DFT results

[DFT-PBEsol] Pb2ZrNbO6 (P4/mmm), +3% uniaxial strain along [110] (remark: doubtful): strain energy = 5.523 meV atom⁻¹
[PET-OMat-S (machine-learned potential)] zinc-blende ZnS, -1.2% biaxial strain in the (001) plane: strain energy = 1.664 meV atom⁻¹, average of the two in-plane principal stresses (tension taken as positive) = -1.115 GPa
[DFT-PBEsol] ordered Al0.125Sc0.75In0.125N (C2/m): m_e* = 0.27 mₑ
[DFT-r2SCAN] Cd4S3Te (P3m1), -1.2% biaxial strain in the (0001) plane: strain energy = 2.526 meV atom⁻¹, average of the two in-plane principal stresses (tension taken as positive) = -1.079 GPa
[DFT-PBE] ordered Mg0.25Zn0.75O (P-43m): hole conductivity effective mass (directional harmonic mean) = 0.623 mₑ
[DFT-PBE] Sn2HfGeN4 (Cm), +2.25% uniaxial strain along [100], other dimensions held: calculated lowest direct band-gap energy E_dir = 1.787 eV
[HSE06@PBE] Ba2NF (P-3m1): calculated band gap E_g = 2.60 eV
[RPBE] Cu3In3Sn2 (P4mm) (remark: doubtful: it includes the strain energy of another functional's geometry): formation energy = 0.18 eV/atom